Calculated properties

| compound | system | theory | remark | result |
|---|---|---|---|---|
| W at the Σ5 (210)[001] symmetric tilt grain boundary of Rh (fcc) | 1.24 solute atoms/nm² | r2SCAN | this method missed its lab check | most negative segregation energy among the sites, from the most stable site in bulk Rh (negative = attractive) -0.07 eV |
| C diffusion along the coincidence interface of Rh(111) with Al-terminated α-Al2O3(0001) | periodic interface cell with 3:1 surface cells, 30° between the lattices, Al2O3 strain -2.2% × -2.2% | r2SCAN | this method missed its lab check; an idealized interface; the cell's two interfaces act on each other across the thin layer | E_segr vs the solute in its ground-state site in bulk Rh (<0 = bound) 0.14 eV |